formula & space group & functional & result \\
\hline
Y₂RuSi & Amm2 & r2SCAN+rVV10 & calculated band gap 0.0 eV \\
Ti₆Mn₄CoPd & I4/mmm & PET-OMat-S (machine-learned potential) & shear modulus (Hill average) 59.82 GPa; Young's modulus (Hill average) 160.5 GPa; elastic constant C11 248.6 GPa; elastic constant C12 146.7 GPa; elastic constant C13 110.9 GPa; elastic constant C33 287.7 GPa \\
IrPt2Al3 & Cmmm & r²SCAN & formation energy -1.0 eV/atom \\
Cu2CdHfS2Se2 & Fmm2 & HSE & calculated band gap 2.2 eV \\